At the r2SCAN meta-GGA level, WMoRh (I4mm) shows an avg. Im ε_inter for λ from 800 to 2500 nm of 49.